Computed values

* low-density a-InGaZnO$_4$ (ρ = 5.24 g/cm³), In atom (bonded to 5 O; to 6 O without the defect; 2.32 Å from the defect) at an O vacancy holding one H (charge +1; as H on metal; the missing O was bonded to 2 In and 1 Ga; nearest metals Ga at 1.8 Å, In at 2.3 Å, In at 2.4 Å, Ga at 3.3 Å and In at 3.4 Å): r2SCAN meta-GGA (remark: not checked against measurements; a learned potential made the glass; without the cell's charged background, about 0.2 eV higher per unit of positive charge; with the core hole its sign may differ) initial-state contribution to the In 1s binding energy shift from the average over In atoms in the defect-free film 0.15 eV, In 1s binding energy shift without final-state effects, relative to the same atom in the absence of the defect 0.38 eV